Computed values

r2SCAN+rVV10 gives Pb3Zn2SeSTe3 (Cm, #8) an energy of formation of -0.48 eV/atom.
DFT (PBEsol) gives InGa6Sb7 (I-4m2, #119) an energy of formation of -0.10 eV/atom.
r2SCAN+rVV10+SOC gives CaPb4Se3S2 (Cm, #8) an energy of formation of -0.94 eV/atom.
DFT-LDA gives CdHgZn2Se4 (P-42m, #111) an energy of formation of -0.51 eV/atom.
RPA@r2SCAN predicts that Ti2MoNi (Fm-3m, #225) has an energy of formation of -0.24 eV/atom.
TM predicts that LaPdGa2Si (I4mm, #107) has an energy of formation of -0.81 eV/atom.
r2SCAN+SOC predicts that TiWC (Pmn21) has an energy of formation of -0.55 eV/atom.
RPA@r2SCAN gives AlB2N3 (Imm2) an energy of formation of -1.15 eV/atom.
PET-OMat-S+D3(BJ) (machine-learned potential) predicts that Ca2NBr (R-3m) has an energy of formation of -1.67 eV/atom.
MACE-MPA-0 (machine-learned potential) predicts that BeMg2O3 (Imm2, #44) has an energy of formation of -2.71 eV/atom.
DFT (r2SCAN) predicts that Cs2NaInBr5Cl (I4mm, #107) has an energy of formation of -1.79 eV/atom.
PET-OMat-S (machine-learned potential) gives Li6AsP (P-6m2) (1 + 1 superlattice) an energy of formation of -0.72 eV/atom.
DFT (r2SCAN) predicts that V3TaRu2 (P4/mmm, #123) has an energy of formation of -0.26 eV/atom.
WC gives AuIrS2 (R-3m, #166) (remark: doubtful: it includes the strain energy of another functional's geometry) an energy of formation of -0.35 eV/atom.
DFT-LDA gives MgCd3S4 (C2/m) (remark: doubtful: it includes the strain energy of another functional's geometry) an energy of formation of -0.83 eV/atom.
hybrid DFT (HSE06) gives Nb4AlGeC2 (P-6m2, #187) (remark: doubtful: it includes the strain energy of another functional's geometry) an energy of formation of -0.66 eV/atom.